Computed values

Calculations on La8As4Sb3P in I4/mmm with r2SCAN meta-GGA yield a formation energy per atom of -1.69 eV atom⁻¹.